K4Co(PO4)2 (C2/m); HSE; calculated smallest valence-to-conduction band separation at the same k-point: 4.62 eV
OsCs4O4 (I4/m); HSE; calculated smallest valence-to-conduction band separation at the same k-point: 2.25 eV
Sn2SrSe3 (Immm); HSE; calculated smallest valence-to-conduction band separation at the same k-point: 1.10 eV; calculated E_gap with SO coupling: 0.88 eV; calculated direct band gap with SOC: 0.94 eV
Sn2Ni2TaY (Pmn21); HSE; calculated smallest valence-to-conduction band separation at the same k-point: 0.55 eV; calculated E_gap with SO coupling: 0.39 eV; calculated direct band gap with SOC: 0.53 eV
V2I3Br (C2/m); HSE; calculated smallest valence-to-conduction band separation at the same k-point: 3.73 eV; calculated E_gap with SO coupling: 3.62 eV
TiHfS4 (P2/m); HSE; calculated smallest valence-to-conduction band separation at the same k-point: 1.29 eV; calculated E_gap with SO coupling: 1.08 eV; calculated direct band gap with SOC: 1.23 eV
TiRb2Se3 (Cmcm); HSE; calculated smallest valence-to-conduction band separation at the same k-point: 1.66 eV; calculated E_gap with SO coupling: 1.65 eV
Ca2MnCr2O8·2H2O (P-1); HSE; calculated smallest valence-to-conduction band separation at the same k-point: 2.35 eV